SbAsTe3 (Pnma), two-dimensional (2D) nanosheet, 2 monolayers by r2SCAN+D3(BJ) -> CBM depth below vacuum 4.11 eV